Calculated properties

aqueous reaction Si(NH₂)(OH)₂-NH₂ + HF + HCl (Si–N cleavage, silicon nitride cluster model), 3 further explicit waters, etchant at 1 mol/L, its parts already together, associative path by PBE0-D3(BJ)/SMD//B3LYP-D4 (remark: this method missed its lab check) → Gibbs energy of the third intermediate relative to the separated reactants (adduct, 25 °C) -108.9 kJ/mol, Gibbs energy of the fourth transition state relative to the separated reactants (Si-N breaks, 25 °C) -67.9 kJ/mol, Gibbs energy of the product complex relative to the separated reactants (25 °C) -145.8 kJ/mol
amorphous mixed oxide of indium, gallium and zinc in the atomic proportions 3:1:1, In atom (bonded to 6 O at 2.05 to 2.38 Å), defect-free, quenched sample 8 by DFT (r2SCAN) (remark: such values missed their lab check, which had only other elements; a learned potential made the glass) → quadrupole coupling C_Q of ¹¹⁵In 183 MHz, field-gradient asymmetry η 0.50
hydroxylated wurtzite ZnO(101̄0) with 3.0 on-top OH, 3.0 μ-OH and 3.0 H₂O per square nanometre, surface O atom (bonded to H and 3 Zn; donating an H bond to O; 1.7 Å below the adsorbate-free surface's top heavy atom) beside the adsorbed product of the step O-H* + TiCl4 → O-TiCl3* + HCl, coverage 0.75 per nm² by r2SCAN+rVV10 (remark: the product may have lower forms) → bond length O-H 0.98 Å, shortest bond length O-Zn 1.99 Å, longest bond length O-Zn 2.02 Å, hydrogen-bond length from H to its acceptor (donated to O) 1.86 Å
fluorinated β-Ga2O3(010), with 2.9 terminal F and 8.7 bridging F per nm², etch step *GaF2 + HCl(g) → *GaF2-Cl + H (on 1 O) (HCl splitting its H-Cl bond), at a site with one Ga that starts bonded to F at 1.75, F at 1.99, O at 1.87, O at 1.87 and O at 2.05 Å, 1.37 nm² cell by transition-state theory on RPBE//r2SCAN+rVV10 (remark: not checked against measurements; the surface is metastable, as it has a lower form) → log10 of the rate of crossing the barrier in s⁻¹ (from the gas at 1 Torr, per free site, 25 °C) -6.4, log10 of the rate of crossing the barrier in s⁻¹ (from the gas at 1 Torr, per free site, 250 °C) -2.7, log10 of the rate of crossing the barrier in s⁻¹ (from the gas at 1 Torr, per free site, 600 °C) -0.7
Mo in #229, (100) cleavage through a layer of substitutional Cu on Mo sites, 2.52 Cu per nm² or 1 per 4 primitive cells of the plane, neutral cell, cut between atomic planes 1.58 Å apart by PBEsol on rescaled r2SCAN geometries (remark: the same calculation in r2SCAN missed its lab check; may be of another magnetic state) → change in the relaxed work of separation per Cu atom (its segregation energy from the crystal to the new surface, negative if it embrittles) -1.97 eV, relative change in the relaxed work of separation (from the pure crystal's) -11.4 %
AlCl₃ on Al/Co-terminated CoAl(110) with 3.3 preadsorbed CH₂CHCH₂ per nm², 0.91 nm² cell by rev-vdW-DF2 (remark: this method missed its lab check on clean surfaces) → adsorption energy (negative if bound) -2.32 eV
initially bare NiSi(010), in the setting Pnma, whose b is the shortest axis, after adsorbing 10.6 O per nm², removal of one surface atom as SiO(g), 1.13 nm² cell by rev-vdW-DF2//r2SCAN+rVV10 (remark: not checked against measurements; a rebuilt layer, which a real surface needn't reach; an upper bound; the starting surface has a lower form) → removal energy (at the easiest site found, with any ligands taken from the surface) 4.10 eV
gas-phase ligand exchange SiF4 + Al(N(CH3)2)3 → SiF3N(CH3)2 + Al(N(CH3)2)2F by collision theory for hard spheres 5 Å across (remark: not checked against measurements; no saddle was found, and the real rate may be far lower) → log10 of an upper bound on the rate constant in cm³ molecule⁻¹ s⁻¹ (100 °C, high-pressure limit) -9.6, log10 of an upper bound on the rate constant in cm³ molecule⁻¹ s⁻¹ (200 °C, high-pressure limit) -9.5, log10 of an upper bound on the rate constant in cm³ molecule⁻¹ s⁻¹ (300 °C, high-pressure limit) -9.5, log10 of an upper bound on the rate constant in cm³ molecule⁻¹ s⁻¹ (400 °C, high-pressure limit) -9.4
Sc₂O₃ (amorphous), one Ar atom, at one cell's bottleneck, centred 2.05 Å from the nearest atom of the undisturbed glass, closest contact Ar to O 2.46 Å by r2SCAN+rVV10 (remark: a learned potential made the glass; bonds of the glass change; the gas only turns or shifts at the saddle; a lower path may be missing) → length of the hop over the barrier 0.2 Å, largest net move of an atom of the glass in the hop over the barrier 2.5 Å, barrier of that single hop from its shallower side (at coarser settings) 0.60 eV, barrier of that single hop from its deeper side (at coarser settings) 1.38 eV
ZnTe, Al substitutional on Zn complexed with a P substitutional on Te, charge 0, C3v symmetry, local vibrational mode: the 2nd highest of 6 found about its light atoms, 2-fold degenerate by DFT (r2SCAN) (remark: the defect has a further local mode, which wasn't calculated; further local modes may be missing) → share of the mode's kinetic energy (on the defect's P) 0.78, share of the mode's kinetic energy (on a Zn 2.36 Å from the defect's P, the highest in share of 3 such) 0.06, share of the mode's kinetic energy (on a Zn 2.36 Å from the defect's P, the 2nd highest in share of 3 such) 0.06, share of the mode's kinetic energy (on a Zn 2.36 Å from the defect's P, the 3rd highest in share of 3 such) 0.06, share of the mode's kinetic energy (on the defect's Al) 0.05
bare β-Si3N4(0001), surface N atom (bonded to 2 Si, and to C and Mg of the adsorbate; 0.5 Å below the adsorbate-free surface's top heavy atom) beside reacted MgCp2 (split into C5H5Mg (on N and Si) and C5H5 (on Si)), coverage 0.67 per nm² by r2SCAN on r2SCAN+rVV10 geometries (remark: the surface is metastable, as it has a lower form; other products may be lower) → Bader charge of N (ground state) -1.96 e, Bader charge of N (with the core hole, counting its charge) -1.56 e
BN in #216, struck N lattice atom, bonded to 4 B, 184-atom cell at 0 K, kicked along [0.32 -0.48 1], 26° from pointing at a bonded neighbour, on a line that passes 0.6 Å from the N atom 4.4 Å ahead, one trajectory after a recoil of 56.3 eV by RPBE on r2SCAN geometries (remark: not checked against measurements) → energy stored in the relaxed damage 15.19 eV
water-phase oxidation of Si-Si in the silicon model cluster SiH(OH)₂-SiH₃ by peroxyacetic acid with HF, 3 further explicit waters, etchant at 1 mol/L, its parts already together, multistep oxidation by ωB97M-V/SMD//B3LYP-D4 (remark: this method missed its lab check) → electronic energy of the product complex relative to the separated reactants -601.1 kJ/mol
clean Ir(111) single-crystal surface, ordered monolayer of the amine C12H27N (R-NH2 → RNH2*, R = dodecyl), 5.24 molecules per nm², 1 per cell by rev-vdW-DF2 (remark: this kind of calculation missed its lab check) → monolayer thickness (from the uncoated surface's top atom to the molecules', not counting H) 17.3 Å
the gas-phase protolysis AlCl3 + HBr → AlBrCl2 + HCl by CCSD(T)//ωB97X-D3(BJ) (remark: the same calculation in ωB97M-V missed its lab check on activation energies; the saddle lies below the separated products; its basis overbinds saddles with such heavy atoms, so the barrier is probably too low) → activation enthalpy at 298 K (from separated reactants, singlet path) -7.2 kJ/mol
gas-phase ion-pair formation e⁻ + Ta(NEt)F3 → TaF3⁻ + NEt⁺ (rearranged) + e⁻ by CCSD(T)//ωB97X-D3(BJ) (remark: not checked against measurements) → thermochemical threshold energy at 0 K 12.04 eV
Mg on the Si site at the (131) twin boundary in C54 TiSi₂, substituting on the most open Si site, one solute atom per 0.73 nm², with a the shortest axis and c the longest by DFT (r2SCAN) (remark: not checked against measurements) → segregation energy from a substitutional site in bulk TiSi2 (negative if bound) -0.50 eV
elementary step WCl₆* → WCl₅* + Cl* on the Si termination of tetragonal WSi₂(112) at 4.8 nm⁻² I precoverage, 1.24 nm² cell by harmonic transition-state theory on r2SCAN+rVV10//rev-vdW-DF2 (remark: the same calculation in rev-vdW-DF2 missed its lab check on clean surfaces' barriers; the saddle has no imaginary mode on a rigid slab; the layer rearranges into a higher form than its reference, and a lower one may exist; may be too fast, as any rise to the separated fragments isn't counted) → log10 of the reaction probability per collision from the gas (300 °C, if the layer doesn't block it) -0.7
bare hexagonal La2O3(0001), band of the rock of CH3 bonded to N (mixed with the skeletal bend at N bonded to two C and two La; the 4th highest in wavenumber of 4 such; one mode per cell) at the reacting site after the step SiMe3(NMe2) → SiMe3* + NMe2*, 1.2 nm² cell by r2SCAN+rVV10 (remark: the product may have lower forms) → share of the named motion in the band 39 %
bare InP(110), O atom (in H2O; bonded to 2 H, and to In of the surface; donating an H bond to O) of reacted H2O2 (split into O (on P) and H2O (on In)), coverage 0.68 per nm² by r2SCAN ΔSCF on r2SCAN+rVV10 geometries (remark: not checked against measurements; other products may be lower) → core-level O 1s binding-energy shift (relative to O bonded to H and O in gaseous H2O2) -3.28 eV, initial-state part of the O 1s shift (relative to O bonded to H and O in gaseous H2O2) -0.60 eV, final-state (screening) part of the O 1s shift (relative to O bonded to H and O in gaseous H2O2) -2.68 eV
4H-SiC(0001) with one Si–H bond at every outermost Si atom, band of the torsion of CH3 bonded to N (mixed with the skeletal bend at Hf bonded to three N and Si; rock of CH3 bonded to N; 4 modes per cell) at the reacting site after the step Si-H* + Hf(NMe2)4 → Si-Hf(NMe2)3* + HNMe2, 1.0 nm² cell by DFT (PBEsol) (remark: not checked against measurements; the product may have lower forms; rough, from few k-points) → infrared intensity (per cell, summed over both in-plane directions) 22 km/mol
3R-MoS2 in R3m, Bi on S's site, on the 3a site with 3 Mo neighbours at a mean 2.40 Å, with the pure elements as reservoirs by rev-vdW-DF2 with HSE06 band edges (remark: not converged with the cell's size; not checked against measurements) → formation energy with Fermi level in mid gap 2.13 eV, most stable charge with Fermi level in mid gap -1 e
gaseous Fe(OAc)3, name: tris(acetato)iron by ωB97M-V without VV10//ωB97X-D3(BJ) → dipole moment 0.15 D
interstitial C near the interface between nitrided SiO₂ and the polar faces of 4H-SiC, 0.6 Å into the amorphous SiO2 from interface 2, the C face, (000-1), of 4H-SiC against nitrided SiO2, bonded to 1 C + 3 Si at charge +2, bonded to 1 C + 2 Si at charge -4, Fermi level at the VBM of 4H-SiC, against graphite by DFT (r2SCAN) (remark: one site in one model; includes a wider rearrangement of the stack; its rebonding leaves an atom further out short of a bond; the defect moves or rebonds away from this site; not checked against measurements) → formation energy (charge -2) 7.86 eV
interstitial O in a non-crystalline In-Ga-Zn mixed oxide (In:Ga:Zn = 4:1:1 by moles of metal), at a site where it rests at charge 0 as a peroxide ion, with O bonded to In at 2.15 Å, In at 2.37 Å, and O bonded to In at 2.15 Å, In at 2.28 Å, In at 2.38 Å, Fermi level at the conduction band minimum, against ½O2 by HISS (remark: a learned potential made the glass; not checked against measurements, and a related check on crystals missed; a single hole may be bound too weakly; one site in one model; includes a lasting rearrangement of the glass) → formation energy (charge -1) -0.18 eV
layered hexagonal (held flat) Zn0.67Mg0.33O with La on 12.5% of the cation sites and compensating vacancies on 6.25% of the cation sites, stress-free, one quasi-random Zn23Mg16La6O48 cell by HSE06 on r2SCAN+rVV10 geometries (remark: not checked against measurements) → highest filled level relative to the wurtzite phase's (aligned at the anions) 0.07 eV, lowest empty level relative to the wurtzite phase's (aligned at the anions) 0.01 eV
OH-terminated α-cristobalite SiO₂(101) with 4.9 OH nm⁻² as single silanols, reaction O-SiH3* + glycol → O-SiH2(OCH2CH2OH)* + H2 (co-reactant's ligand exchange; following O-H* + SiH3(NiPr2) → O-SiH3* + HNiPr2; the grafted Si is bonded to one O of the surface), 1.63 nm² cell by transition-state theory on rev-vdW-DF2//r2SCAN+rVV10 (remark: r2SCAN+rVV10 missed its lab check on barriers; a higher saddle may lie on the way) → log10 of the rate of crossing the barrier in s⁻¹ (from the gas at 1 Torr, per free site, 100 °C) -6.3, log10 of the rate of crossing the barrier in s⁻¹ (from the gas at 1 Torr, per free site, 200 °C) -5.3, log10 of the rate of crossing the barrier in s⁻¹ (from the gas at 1 Torr, per free site, 300 °C) -4.6, log10 of the rate of crossing the barrier in s⁻¹ (from the gas at 1 Torr, per free site, 400 °C) -4.2, log10 of the rate constant of crossing the barrier in s⁻¹ (from the adsorbed state, 100 °C) -4.9, log10 of the rate constant of crossing the barrier in s⁻¹ (from the adsorbed state, 200 °C) -1.3
uncovered (110) face of tungsten, C atom (in C8H23N4Ti; bonded to 2 H and N, and to 3 W of the surface; one of 2 alike) of reacted Ti(NMe2)4 (split into C8H23N4Ti (on W) and H (on W)), coverage 0.88 per nm² by RPBE ΔSCF on r2SCAN+rVV10 geometries (remark: not checked against measurements; other products may be lower) → core-level C 1s binding-energy shift (relative to C bonded to 3 H and N in gaseous Ti(NMe2)4, a mean over 8 such atoms, after adding the adsorbate-free surface's work function) -0.60 eV
SiH₂I₂ adsorbed on the clean GaAs(110) surface, coverage 0.74 per nm², reacted: split into SiH2I (on As) and I (on Ga), 1 I-Si bond opened by RPBE-D3//r2SCAN+rVV10 (remark: the same calculation in r2SCAN+rVV10 missed its lab check; other products may be lower) → reactive adsorption energy from the gas (negative if exothermic) -1.57 eV
Ti(OiPr)4 adsorbed on bare Ti(0001), coverage 0.64 per nm², intact by r2SCAN+rVV10 (remark: partly dissociated, with a bond stretched by over 18%; the slab's magnetism is unchecked; the slab's magnetism is probably much exaggerated; at best metastable, as a reacted form is lower in r2SCAN+rVV10) → work function change on adsorption -1.51 eV, magnitude of the adsorbate's Hirshfeld spin moment 1.21 μB
non-crystalline In-Zn oxide of metal composition In:Zn = 1:2, O atom (bonded to 1 In and 3 Zn; 3.82 Å from the defect) at interstitial H (charge -1; as H on metal; nearest metals Zn at 1.8 Å, In at 2.0 Å, Zn at 2.8 Å, Zn at 3.0 Å and In at 3.0 Å) by DFT (r2SCAN) (remark: such values missed their lab check; a learned potential made the glass; usually not the lowest form at this charge) → quadrupole coupling C_Q of ¹⁷O 2.92 MHz, field-gradient asymmetry η 0.57
HF-induced splitting of Si(OH)₂F-OSiH₃ (SiO₂ model cluster) at its Si–O bond under aqueous conditions, 6 further explicit waters, etchant at 1 mol/L, associative path by PBE0-D3(BJ)/SMD//B3LYP-D4 (remark: this method missed its lab check; the change with temperature is unreliable) → log10 of the Eyring rate per bond in s⁻¹ (80 °C, 1 mol/L of etchant) 5.4